First-principles data

Within r2SCAN+U and HSE06, Ca2NiTeO6 (space group P21/c) is found to have a wavenumber of the highest-lying longitudinal polar phonon of 744 cm^-1.